Simulation summary

formula; system; functional; remark; result
unmodified NiAl (110) surface; ordered monolayer of the phosphonic acid C12H27O3P (R-PO(OH)2 → RPO3H* + ½ H2, R = dodecyl), 4.33 molecules per nm², 1 per cell; rev-vdW-DF2; not checked against measurements; "average reaction energy per adsorbate (uncoated surface and gas as reference, negative = favourable) -3.28 eV; grafting energy per unit area from the vapour onto the ungrafted surface (negative = favourable) -14.2 eV/nm²; φ (uncoated substrate) 4.95 eV"
P on In's site near the interface of pseudomorphic In0.5Ga0.5As on InP(001); 3.8 Å into the InP from interface 1, at a site bonded to 4 P; r²SCAN; "one site in one model; one charge is only metastable; the same calculation in HSE06 missed its lab check"; "(+2/+1) charge transition level above the VBM of In₀.₅Ga₀.₅As 0.20 eV; (+1/0) charge transition level above the VBM of In₀.₅Ga₀.₅As 0.35 eV; (0/-1) charge transition level above the VBM of In₀.₅Ga₀.₅As 0.97 eV"
the reaction Si3H8* → SiH3SiHSiH3* + H* on Ni/Si-terminated NiSi(111) precovered with 8.6 CO per nm²; 1.16 nm² cell; rev-vdW-DF2; "this method missed its lab check on clean surfaces' barriers; the surface itself rearranges; the barrier may be too high, as the path starts above the reactants' lowest state; the layer rearranges into a higher form than its reference, and a lower one may exist"; activation barrier relative to the adsorbed reactant 1.74 eV
rhombohedral InGaZnO₄ (R3m) with P substituting for 11.1% of the Zn (1.4×10²¹ dopants per cm³); crystal with Ga and Zn in separate layers, periodic array of neutral dopants, at the undoped r2SCAN lattice, site symmetry m, no spin-orbit coupling; HSE06 on r²SCAN geometries; "not checked against measurements; the host is distorted throughout the cell; another form is close in energy, and other methods may prefer it; the valence band edge is ill-defined"; "calculated mean energy of the second-lowest impurity band in the gap relative to the VBM 1.61 eV; calculated bottom of impurity band 2 in the band gap, counted from lowest, above the valence-band edge 1.41 eV; calculated maximum energy of the second-lowest defect band in the gap above the VBM 1.66 eV; fraction of states filled in the second-lowest impurity band in the band gap 100 %; on-site P contribution to the second-lowest impurity band in the forbidden gap 34 %; phosphorus-neighbour weight of the 2nd-lowest impurity band in the gap 48 %"
short-circuited Au(111)/ZrO₂(001)/Au(111) capacitor with a polar Pca2_1 film; 8 cation planes thick, fcc Au strained to fit the film, abrupt single-domain model, polarization counted from cubic fluorite; r²SCAN+rVV10; not checked against measurements; average out-of-plane polar off-centering of cations relative to anions in the bulk 0.29 Å
amorphous In-Zn oxide (In:Zn = 5:1); O atom (bonded to 2 In and 2 Zn at 2.01 to 2.09 Å), defect-free, quenched sample 3; HSE06 on r²SCAN geometries; "such values missed their lab check; a learned potential made the glass"; C_Q(¹⁷O) 3.32 MHz
a single Ag adatom on Ir(110); -; transition-state theory on RPBE with PBEsol's prefactor; "the same calculation in r2SCAN+rVV10 missed its lab check on barriers; the prefactor is assumed, and may be tenfold off"; "surface exchange rate per path for the adatom at 25 °C 3.5e-10 s⁻¹; surface exchange rate per path for the adatom at 100 °C 8.3e-06 s⁻¹; surface exchange rate per path for the adatom at 250 °C 0.81 s⁻¹; surface exchange rate per path for the adatom at 400 °C 470 s⁻¹"
amorphous In-Ga-Zn oxide (In:Ga:Zn = 1:1:2); "O atom (bonded to 1 Ga and 3 Zn; 3.73 Å from the defect) at an O vacancy with one H 4.8 Å away (charge -1; as H on metal; the missing O was bonded to 1 In and 2 Zn; the metals nearest to the vacant site are In at 1.4 Å, Zn at 2.0 Å, Zn at 2.5 Å, Zn at 3.1 Å and Zn at 3.3 Å)"; LAK on r²SCAN geometries; "such values missed their lab check; a learned potential made the glass; metals trap two of the electrons, and in HSE06 such forms are almost never as stable as charge +1"; C_Q(¹⁷O) -2.12 MHz